When Zn3Al3Ga2 (space group R-3m) is calculated with GGA-PBEsol (remark: doubtful: the cell and its end members may not have kept one structure), the ΔH_mix relative to Zn3Ga5 (R-3m) and Zn3Al5 (R-3m) is 0.591 meV/atom.